Computed values

The (100) surface of NbMo (Cmmm) (8.0 Å film) was studied in DFT-PBEsol, where its mean distance to the closest neighbouring atom equals 2.657 Å, its slab thickness between the outermost nuclei equals 6.282 Å and its shortest interatomic contact equals 2.596 Å.
Within DFT-PBEsol, In3GaSb4 (P-43m) is found to have a bulk elastic modulus of 46 GPa.
Within AM05, a neutral S vacancy (site 1 of 3) in Zn5S3Se2 (Cm) (30-atom cell, from the pure elements) (remark: doubtful: it includes the strain energy of another functional's geometry) is found to have an E_f of 3.55 eV.
SnZn6La2Ge2 (Amm2) was studied in LAK (remark: doubtful: it includes the strain energy of another functional's geometry), where its ΔEf equals -0.42 eV atom⁻¹.
Within hybrid DFT (HSE06), a sheet of boron nitride (BN) (P-6m2) (N = 2 layers) (remark: doubtful) is found to have a VBM depth below vacuum of 6.62 eV.
Within PBE+D3(BJ), a neutral vacancy on the S sublattice (next to 2 Mo and 1 Ta) in MoWTa2S8 (Pmm2) (periodic cell with 24 atoms) is found to have a mean outward relaxation of the nearest neighbours around the defect of -0.013 Å and a maximum displacement of a host atom from its unrelaxed position of 0.048 Å.
Within DFT-PBE, a C substitutional on N (site 4 of 4) in Zr5HfN6 (Pmmm) (1/12 substitution) is found to have a D(E) averaged from about 0.4 eV below to about 0.4 eV above EF of 0.297 states/eV per atom.
Within DFT-PBEsol, a neutral In vacancy in Cu2InAlO4 (R-3m) (32-atom cell) is found to have a mean outward relaxation of the nearest neighbours around the defect of 0.087 Å and a maximum displacement of a host atom from its unrelaxed position of 0.203 Å.
Within DFT-PBE, a Bi substitutional on Ta (next to 6 C) in MoTaCN (P3m1) (1/8 substitution) is found to have a unit-cell parameter a of 2.969 Å, a c-axis lattice parameter of 11.59 Å, an average nearest-neighbor distance at the 6-coordinate dopant site of 2.444 Å and a ΔV_atom/V_atom of 2.381 %.
Within DFT-PBE, BiSn (100) (I-4m2) (thickness t = 18.6 Å) is found to have a surface formation energy of 0.24 J m⁻².
Within hybrid DFT (HSE06), PNbS4 (100) (I-4) (thickness t = 8.4 Å) (remark: doubtful: the cells may differ in a second way, such as a distortion that only some of them made, so their differences needn't come from the stated change) is found to have a VBM depth below vacuum of 6.35 eV.
VTa2C3 (100) (Immm) (thickness t = 9.2 Å) was studied in DFT (r2SCAN), where its surface formation energy equals 3.34 J m⁻².
Within rSCAN, a sheet of PtSnSe4 (C2/m) (1-layer slab) (remark: doubtful: it includes the strain energy of another functional's geometry) is found to have a ΔEf of -0.43 eV atom⁻¹.
An As substitutional on Ge in Si2CGe (P3m1) (1/9 substitution) was studied in PET-MAD-S 1.6 (machine-learned potential), where its ΔE_sub equals -0.19 eV.
The (001) surface of Fe (Fm-3m) (3.4 Å film) was studied in DFT-PBEsol (remark: doubtful), where its vacuum work function equals 4.96 eV. Experimentally, Fe (bcc, Im-3m) has a work function of 4.68 eV (single crystal, (001) face).
Within EAM (force field), Cu3AgCo (010) (Imm2) (thickness t = 7.2 Å) is found to have a surface formation energy of 1.51 J m⁻².
Within DFT-PBE, HfSiZrTiO8 (Pmm2) (remark: doubtful) is found to have a CBM effective mass of 3.40 mₑ.
ordered InSb0.75P0.25 (P-43m) was studied in PET-OMat-S+D3(BJ) (machine-learned potential), where its bulk elastic modulus equals 47 GPa.
Within DFT-PBEsol, a (110)-oriented surface of magnesium tantalate (MgTa2O6) (Pmn21) (thickness t = 8.9 Å) is found to have a mean distance to the closest neighbouring atom of 1.873 Å, a slab thickness between the outermost nuclei of 9.450 Å and a shortest interatomic contact of 1.726 Å.
B2 AlIr (110) (thickness t = 12.7 Å) was studied in DFT-PBE (remark: doubtful: it includes the strain energy of another functional's geometry), where its surface formation energy equals 1.70 J m⁻².
Within DFT-PBE, NbTiSi4 (110) (F222) (thickness t = 4.1 Å) (remark: doubtful: it includes the strain energy of another functional's geometry) is found to have a surface formation energy of 1.98 J m⁻².
Within PET-OMAD-S (machine-learned potential), a (010)-oriented surface of titanium monosilicide (TiSi) (Cmmm) (thickness t = 12.4 Å) is found to have a surface formation energy of 1.27 J m⁻².
Within rev-vdW-DF2, a neutral Pt vacancy in PtTe (R-3m) (28-atom cell, Pt-rich) (remark: doubtful) is found to have an E_f of 1.87 eV.
Within DFT-PBE, a sheet of PtSnS4 is found to have a theoretical VBM–CBM gap of 1.26 eV.
Within DFT-PBEsol, WTi2Si6 (C2/m) is found to have an atomic volume of 13.7 Å^3/atom.
The (110) surface of Nb2CN (P4/mmm) (6.6 Å film) was studied in DFT-PBEsol, where its surface formation energy equals 1.63 J m⁻².
Within DFT (LDA), Ga3In3Te5Se (Pm) is found to have a theoretical VBM–CBM gap of 0.00 eV.
Within HSEsol, a neutral vacancy on the S sublattice (next to 3 Al and 1 Cu) in spinel Al5CuS8 (periodic cell with 28 atoms) is found to have a theoretical largest spacing between adjacent energy levels near the Fermi level of 1.412 eV and a theoretical gap between the highest occupied and lowest unoccupied levels of 1.412 eV.
An In substitutional on Al in AlCuPt2 (P4/mmm) (1/8 substitution) was studied in DFT (LDA), where its D(E) averaged from about 0.4 eV below to about 0.4 eV above EF equals 0.212 states/eV per atom.
Within DFT-PBEsol, tetragonal STO is found to have an average high-frequency dielectric constant of 6.373 and a static refractive index n(0) averaged over directions of 2.524. In the lab, SrTiO3 (Pm-3m) shows a refractive index of 2.409 (single crystal, at 589 nm, Verneuil boule). In the lab, SrTiO3 (perovskite, Pm-3m) shows an electronic permittivity of 5.2.
Within PBE+D3(BJ), a sheet of PtSeTe (P3m1) (1-layer slab) is found to have a D(E) averaged from about 0.2 eV below to about 0.2 eV above EF of 0.307 states/eV per atom.
A neutral Zn antisite on the Mg site in ordered Mg0.8Zn0.2Se (I4/m) (periodic cell with 30 atoms) was studied in DFT-PBE, where its theoretical largest spacing between adjacent energy levels near the Fermi level equals 0.828 eV and its theoretical gap between the highest occupied and lowest unoccupied levels equals 0.828 eV.